Simulation summary

r2SCAN run on rubidium plutonium fluoride RbPu2F7 (Cmmm) (remark: has imaginary modes; without LO-TO splitting) finished: ω_max(Γ) = 481 cm⁻¹
r2SCAN+rVV10 run on HgAsP (C2) (remark: without LO-TO splitting) finished: ω_max(Γ) = 383 cm⁻¹
r2SCAN+U run on magnesium vanadium oxide Mg4VO5 (I4/m) (remark: without LO-TO splitting) finished: ω_max(Γ) = 560 cm⁻¹
r2SCAN run on CuZn(SO4)2 (C2/m) (remark: has imaginary modes; without LO-TO splitting) finished: ω_max(Γ) = 1211 cm⁻¹
r2SCAN+rVV10 run on (NH4)2S2O8 (P21/c) (remark: without LO-TO splitting) finished: ω_max(Γ) = 3454 cm⁻¹
r2SCAN+U run on K2Co(H2P2O7)2·2H2O (P-1) (remark: without LO-TO splitting) finished: ω_max(Γ) = 3419 cm⁻¹
r2SCAN run on Cs3B6H12S4Br (P63mc) (remark: without LO-TO splitting) finished: ω_max(Γ) = 2529 cm⁻¹
r2SCAN run on Sc2SiO5 (I41/amd) (remark: without LO-TO splitting) finished: ω_max(Γ) = 966 cm⁻¹